compound, case, theory, remark, "log10 of the net rate per site in s⁻¹, ignoring competing reactions (250 °C)", "log10 of the net rate per site in s⁻¹, ignoring competing reactions (400 °C)", "log10 of the net rate per site in s⁻¹, ignoring competing reactions (550 °C)"
a-SiO2 with a surface OH coverage of 4.1 per nm², "reaction O-H* + MoOF4 → O-MoOF3* + HF at a full inhibitor layer of acetic acid (bound by AcOH + OH* → C2H3O2* + H2O; 3.4 per nm²), less one molecule per cell,, 1.45 nm² surface unit cell, gas-phase pressure of 10 Pa", transition-state theory on HSE06-D3(BJ)//r²SCAN+rVV10, not checked against measurements; one patch of a glass that a learned potential made; the slab has a lower form; with estimated vibrations, -1.2, -1.1, -1.0